First-principles data

Formula	Space group	Method	Result
IrYb2Ge2	C2/m	r2SCAN meta-GGA	DOS at the Fermi level (SOC included) 2.50 per eV per atom
Hg3TeSe2	Cc	r2SCAN+rVV10	DOS at the Fermi level (SOC included) 0.00 per eV per atom
PtSr3O6	R-3	r2SCAN meta-GGA	DOS at the Fermi level (SOC included) 0.30 per eV per atom
AsTeSe3	P21/m	r2SCAN+rVV10	DOS at the Fermi level (SOC included) 0.21 per eV per atom
SnTa3S6	P63/mcm	r2SCAN meta-GGA	DOS at the Fermi level (SOC included) 0.25 per eV per atom
Mg2BiO4	Fd-3m	r2SCAN meta-GGA	DOS at the Fermi level (SOC included) 0.04 per eV per atom
SnCu2Se2S	Cmc21	r2SCAN meta-GGA	DOS at the Fermi level (SOC included) 0.004 per eV per atom
Y4GeTe4	C2/m	r2SCAN+rVV10	DOS at the Fermi level (SOC included) 0.03 per eV per atom
NiWP2	P63/mmc	r2SCAN meta-GGA	DOS at the Fermi level (SOC included) 0.24 per eV per atom; cohesive energy with SOC 5.22 eV per atom